Computed values

crystal  system  functional  remark  enthalpy minus the summed enthalpies of the isolated reactants, all at 298 K [kJ mol⁻¹]
post-reactive complex for MoO2I2 + Al(C2H5)3 → MoO2(C2H5)I + Al(C2H5)2I (ligand exchange, gas phase)  singlet  PW6B95-D3(BJ)//ωB97X-D3(BJ)  not checked against measurements  -167.2